DFT results

NdGd3Ge4O14 (space group R-3m) by r2SCAN -> mass density 7.41 g/cm³, decomposition energy (negative if stable) 26 meV/atom
Fe3Co2NiSi2 (space group P-4m2) by r2SCAN -> atomic volume 11.1 Å³/atom
stannite Cu2ZnSiTe4 (space group I-42m), temperature: 600, bands: hse06, carriers: holes, doping: 19 by AMSET without the carriers' screening of phonons (r²SCAN's bands fitted to HSE06's, with spin-orbit coupling) -> hole mobility at 600 K (AMSET) 127 cm²/(V s), AMSET hole mobility along the second-best axis at 600 K 122 cm²/(V s), relative contribution of polar optical phonons to hole scattering in the pure crystal at 600 K 89 %, polar optical phonon scattering rate of holes in the pure crystal at 600 K 28.1 per ps, AMSET-calculated mobility at 600 K for a hole concentration of 10¹⁹ cm⁻³ 88 cm²/(V s), AMSET electrical conductivity at 600 K for a hole concentration of 10¹⁹ cm⁻³ 141 S/cm
CdInSbTe (space group R3m), treated as non-magnetic by r2SCAN -> mass density 5.52 g/cm³, DOS at the Fermi level 0.114 per eV per atom